[HSE06] Cd2HgZn3Se6 in P3m1, No. 156, neutral O interstitial (O_i), 36-atom host supercell: calculated max. energy gap near EF = 1.184 eV, calculated HOMO-LUMO gap = 1.184 eV
[r2SCAN] Mg2RhSi in P63/mmc, neutral Mg vacancy, 32-atom cell (remark: doubtful): DOS within ~0.4 eV of EF = 0.322 states/eV per atom
[HSEsol] hafnium disulphide in R-3m, No. 166, free-standing 2D crystal, N = 3 layers: calculated Eg = 1.8 eV; vs lab value: bulk HfS2 (C6): band gap 1.96 eV (indirect)
[r2SCAN] ScTi2VO6 in R3, No. 146, neutral Ti-site vacancy (v_Ti) (site 2 of 2), 40-atom supercell, elemental reference states (remark: doubtful: the reference from which the result counts may be unsound): E_f = 2.1 eV